DFT results

formula, case, theory, result
first transition state in the aqueous cleavage of the Sn-O bond of Sn(OH)3-OSn(OH)2CH3 (a cluster model of a tin-oxo resist) by HF2⁻, "3 further explicit waters, etchant at 1 mol/L, a path on which the metal first binds the new group; at this point: Sn-F forms and H transfer", B3LYP-D4/C-PCM, tin–oxygen separation along the bond to the leaving group 2.223 Å; unsigned wavenumber of the imaginary mode 94 cm^-1; length of the forming Sn–F bond 3.051 Å; attack angle relative to the bond to the leaving group 82 deg
gaseous SnOCl⁺, "singlet, rearranged, cation of: chlorooxotin", ωB97X-D3(BJ), R_Sn–O 1.989 Å; R_Sn–Cl 2.570 Å; θ_Cl-Sn-O 42 deg
the second transition state in the aqueous cleavage of the Sn-O bond of Sn(CH3)(OH)2-OSn(OH)2CH3 (a cluster model of a tin-oxo resist) by oxalic acid, "3 further explicit waters, etchant at 1 mol/L, a path on which the metal first binds the new group; at this point: Sn-O forms", B3LYP-D4/C-PCM, tin–oxygen separation along the bond to the leaving group 1.966 Å; unsigned wavenumber of the imaginary mode 60 cm^-1; length of the forming Sn–O bond 3.179 Å; attack angle relative to the bond to the leaving group 72 deg
"second intermediate in the aqueous cleavage of the Sn-O bond of Sn(OH)3-OGa(OH)2(H2O) (a cluster model of an oxide of In, Ga, Zn or Sn, such as IGZO or ITO) by HCl", "3 further explicit waters, etchant at 1 mol/L, its parts already together, a path on which the metal first binds the new group; at this point: with the bond whole and a new group other than water on the metal", B3LYP-D4/C-PCM, tin–oxygen separation along the bond to the leaving group 2.139 Å; d(Sn–Cl) of the new bond 2.438 Å; angle subtended at the central atom by the added group and the leaving group 91 deg
the second intermediate in the aqueous cleavage of the Sn-O bond of Sn(OH)3-OSn(OH)2CH3 (a cluster model of a tin-oxo resist) by HF with H3O⁺, "3 further explicit waters, etchant at 1 mol/L, its parts already together, a path on which the metal first binds the new group; at this point: with the bond whole and a new group other than water on the metal", B3LYP-D4/C-PCM, tin–oxygen separation along the bond to the leaving group 2.211 Å; d(Sn–F) of the new bond 2.012 Å; angle subtended at the central atom by the added group and the leaving group 173 deg
first intermediate species in the splitting of the Sn–O linkage of Sn(OH)₃–OSn(OH)₃ (a molecular cluster model of SnO₂) by HF attack in water, "no further explicit waters, etchant at 1 mol/L, a path on which the metal first binds the new group; at this point: with the bond whole and a new group other than water on the metal", B3LYP-D4/C-PCM, tin–oxygen separation along the bond to the leaving group 1.983 Å; d(Sn–F) of the new bond 2.010 Å; angle subtended at the central atom by the added group and the leaving group 92 deg
intermediate state in Sn-O bond cleavage by F⁻(aq) in SnO₂ modeled as the cluster Sn(OH)₃-OSn(OH)₃, "2 further explicit waters, etchant at 1 mol/L, a path on which the metal first binds the new group; at this point: with the bond whole and a new group other than water on the metal", B3LYP-D4/C-PCM, tin–oxygen separation along the bond to the leaving group 2.141 Å; d(Sn–F) of the new bond 2.030 Å; angle subtended at the central atom by the added group and the leaving group 168 deg
gaseous Sn(O2CH)⁺, "singlet, cation of: (formato)tin", ωB97X-D3(BJ), center–ligand internuclear distance R(Sn–O) 2.147 Å; O-Sn-O bond angle 61 deg
the first transition state in the aqueous cleavage of the Sn-O bond of Sn(OH)3-OSn(OH)3 (a cluster model of SnO2) by HBr, "3 further explicit waters, etchant at 1 mol/L, its parts already together, a path on which the metal first binds the new group; at this point: Sn-Br forms and H transfer", B3LYP-D4/C-PCM, tin–oxygen separation along the bond to the leaving group 2.176 Å; unsigned wavenumber of the imaginary mode 51 cm^-1; length of the forming Sn–Br bond 3.524 Å; attack angle relative to the bond to the leaving group 68 deg
"second intermediate in the aqueous cleavage of the Sn-O bond of Sn(OH)3-OIn(OH)2(H2O) (a cluster model of an oxide of In, Ga, Zn or Sn, such as IGZO or ITO) by H2O2 (keeping its O-O bond)", "3 further explicit waters, etchant at 1 mol/L, a path on which the metal first binds the new group; at this point: with the bond whole and a new group other than water on the metal", B3LYP-D4/C-PCM, tin–oxygen separation along the bond to the leaving group 2.167 Å
transition state in the aqueous cleavage of the Sn-O bond of Sn(OH)3-OSn(OH)3 (a cluster model of SnO2) by water, "2 further explicit waters, in pure water, hydrolysis; at this point: Sn-O breaks", B3LYP-D4/C-PCM, tin–oxygen separation along the bond to the leaving group 3.422 Å; unsigned wavenumber of the imaginary mode 32 cm^-1
"second transition state in the aqueous cleavage of the Sn-O bond of Sn(OH)3-OGa(OH)2(H2O) (a cluster model of an oxide of In, Ga, Zn or Sn, such as IGZO or ITO) by HF with H3O⁺", "3 further explicit waters, etchant at 1 mol/L, its parts already together, a path on which the metal first binds the new group; at this point: 2 H transfers", B3LYP-D4/C-PCM, tin–oxygen separation along the bond to the leaving group 2.408 Å; unsigned wavenumber of the imaginary mode 638 cm^-1
first transition state in the aqueous cleavage of the Sn-O bond of Sn(OH)3-OSi(OH)3 (a cluster model of a silicate of Sn) by HCl, "3 further explicit waters, etchant at 1 mol/L, its parts already together, a path on which the metal first binds the new group; at this point: Sn-Cl forms", B3LYP-D4/C-PCM, tin–oxygen separation along the bond to the leaving group 1.962 Å; unsigned wavenumber of the imaginary mode 69 cm^-1; length of the forming Sn–Cl bond 3.406 Å; attack angle relative to the bond to the leaving group 80 deg
the second intermediate in the aqueous cleavage of the Sn-O bond of Sn(CH3)(OH)2-OSn(OH)2CH3 (a cluster model of a tin-oxo resist) by H3PO4, "3 further explicit waters, etchant at 1 mol/L, a path on which the metal first binds the new group; at this point: with the bond whole and a new group other than water on the metal", B3LYP-D4/C-PCM, tin–oxygen separation along the bond to the leaving group 2.079 Å
second transition state in the aqueous cleavage of the Sn-O bond of Sn(OH)3-OSi(OH)3 (a cluster model of a silicate of Sn) by HF, "3 further explicit waters, etchant at 1 mol/L, a path on which the metal first binds the new group; at this point: Sn-O breaks", B3LYP-D4/C-PCM, tin–oxygen separation along the bond to the leaving group 3.241 Å; unsigned wavenumber of the imaginary mode 51 cm^-1
gaseous Sn(acac), name: (acetylacetonato)tin, ωB97X-D3(BJ), center–ligand internuclear distance R(Sn–O) 2.157 Å; O-Sn-O bond angle 84 deg
the third transition state in the aqueous cleavage of the Sn-O bond of Sn(CH3)(OH)2-OSn(OH)2CH3 (a cluster model of a tin-oxo resist) by HF2⁻ with NH4⁺, "3 further explicit waters, etchant at 1 mol/L, its parts already together, a path on which the metal first binds the new group; at this point: 2 H transfers", B3LYP-D4/C-PCM, tin–oxygen separation along the bond to the leaving group 2.229 Å; unsigned wavenumber of the imaginary mode 192 cm^-1
second transition state in the aqueous cleavage of the Sn-O bond of Sn(CH3)(OH)2-OSn(OH)2CH3 (a cluster model of a tin-oxo resist) by two HF, "3 further explicit waters, etchant at 1 mol/L, its parts already together, a path on which the metal first binds the new group; at this point: 2 H transfers", B3LYP-D4/C-PCM, tin–oxygen separation along the bond to the leaving group 2.041 Å; unsigned wavenumber of the imaginary mode 674 cm^-1
transition state in the aqueous cleavage of the Sn-O bond of Sn(OH)3-OSn(OH)3 (a cluster model of SnO2) by acid hydrolysis with H3O⁺, "4 further explicit waters, etchant at 1 mol/L, hydrolysis; at this point: Sn-O breaks", B3LYP-D4/C-PCM, tin–oxygen separation along the bond to the leaving group 2.989 Å; unsigned wavenumber of the imaginary mode 81 cm^-1
first intermediate in the aqueous cleavage of the Sn-O bond of Sn(OH)3-OSn(OH)2CH3 (a cluster model of a tin-oxo resist) by HF, "3 further explicit waters, etchant at 1 mol/L, a path on which the metal first binds the new group; at this point: with the bond whole and a new group other than water on the metal", B3LYP-D4/C-PCM, tin–oxygen separation along the bond to the leaving group 2.031 Å; d(Sn–F) of the new bond 2.028 Å; angle subtended at the central atom by the added group and the leaving group 91 deg
intermediate in the aqueous cleavage of the Sn-O bond of Sn(OH)3-OSn(OH)2CH3 (a cluster model of a tin-oxo resist) by F⁻, "3 further explicit waters, etchant at 1 mol/L, a path on which the metal first binds the new group; at this point: with the bond whole and a new group other than water on the metal", B3LYP-D4/C-PCM, tin–oxygen separation along the bond to the leaving group 2.122 Å; d(Sn–F) of the new bond 2.036 Å; angle subtended at the central atom by the added group and the leaving group 168 deg
the intermediate in the aqueous cleavage of the Sn-O bond of Sn(OH)3-OSn(OH)2CH3 (a cluster model of a tin-oxo resist) by HF2⁻, "3 further explicit waters, etchant at 1 mol/L, a path on which the metal first binds the new group; at this point: with the bond whole and a new group other than water on the metal", B3LYP-D4/C-PCM, tin–oxygen separation along the bond to the leaving group 2.187 Å; d(Sn–F) of the new bond 2.026 Å; angle subtended at the central atom by the added group and the leaving group 175 deg
Sn(OH)₃-OGa(OH)₂(H₂O) in water, prior to attack on the bond marked by the dash, B3LYP-D4/C-PCM, tin–oxygen separation along the bond to the leaving group 1.947 Å
the third transition state in the aqueous cleavage of the Sn-O bond of Sn(OH)3-OSn(OH)3 (a cluster model of SnO2) by HF2⁻, "1 further explicit water, etchant at 1 mol/L, a path on which the metal first binds the new group; at this point: Sn-F forms and H transfer", B3LYP-D4/C-PCM, tin–oxygen separation along the bond to the leaving group 2.159 Å; unsigned wavenumber of the imaginary mode 53 cm^-1; length of the forming Sn–F bond 2.931 Å; attack angle relative to the bond to the leaving group 80 deg
gaseous SnOBr⁻, "singlet, anion of: bromooxotin", ωB97X-D3(BJ), R_Sn–O 1.849 Å; R_Sn–Br 2.712 Å; θ_Br-Sn-O 105 deg
"second transition state in the aqueous cleavage of the Sn-O bond of Sn(OH)3-OZn(OH)(H2O)2 (a cluster model of an oxide of In, Ga, Zn or Sn, such as IGZO or ITO) by HF", "3 further explicit waters, etchant at 1 mol/L, a path on which the metal first binds the new group; at this point: 2 H transfers", B3LYP-D4/C-PCM, tin–oxygen separation along the bond to the leaving group 2.313 Å; unsigned wavenumber of the imaginary mode 634 cm^-1
"first transition state in the aqueous cleavage of the Sn-O bond of Sn(OH)3-OGa(OH)2(H2O) (a cluster model of an oxide of In, Ga, Zn or Sn, such as IGZO or ITO) by F⁻", "3 further explicit waters, etchant at 1 mol/L, a path on which the metal first binds the new group; at this point: Sn-F forms and H transfer", B3LYP-D4/C-PCM, tin–oxygen separation along the bond to the leaving group 2.153 Å; unsigned wavenumber of the imaginary mode 69 cm^-1; length of the forming Sn–F bond 2.978 Å; attack angle relative to the bond to the leaving group 87 deg
second intermediate in the aqueous cleavage of the Sn-O bond of Sn(CH3)(OH)2-OSn(OH)2CH3 (a cluster model of a tin-oxo resist) by H2PO4⁻, "3 further explicit waters, etchant at 1 mol/L, a path on which the metal first binds the new group; at this point: with the bond whole and a new group other than water on the metal", B3LYP-D4/C-PCM, tin–oxygen separation along the bond to the leaving group 2.096 Å
third intermediate in the aqueous cleavage of the Sn-O bond of Sn(CH3)(OH)2-OSn(OH)2CH3 (a cluster model of a tin-oxo resist) by HF2⁻, "3 further explicit waters, etchant at 1 mol/L, a path on which the metal first binds the new group; at this point: with the bond whole and a new group other than water on the metal", B3LYP-D4/C-PCM, tin–oxygen separation along the bond to the leaving group 2.035 Å
fourth transition state in the aqueous cleavage of the Sn-O bond of Sn(CH3)(OH)2-OSn(OH)2CH3 (a cluster model of a tin-oxo resist) by two HF, "3 further explicit waters, etchant at 1 mol/L, its parts already together, a path on which the metal first binds the new group; at this point: 3 H transfers", B3LYP-D4/C-PCM, tin–oxygen separation along the bond to the leaving group 2.016 Å; unsigned wavenumber of the imaginary mode 409 cm^-1
the first transition state in the aqueous cleavage of the Sn-O bond of Sn(OH)3-OSn(OH)3 (a cluster model of SnO2) by NH3, "3 further explicit waters, etchant at 1 mol/L, a path on which the metal first binds the new group; at this point: Sn-N forms", B3LYP-D4/C-PCM, tin–oxygen separation along the bond to the leaving group 2.130 Å; unsigned wavenumber of the imaginary mode 142 cm^-1; length of the forming Sn–N bond 3.057 Å; attack angle relative to the bond to the leaving group 63 deg
gaseous SnOF2⁻, "doublet, anion of: difluorooxotin", ωB97X-D3(BJ), R_Sn–O 1.915 Å; center–ligand internuclear distance R(Sn–F) 1.994 Å; F-Sn-F bond angle 94 deg; θ_F-Sn-O 110 deg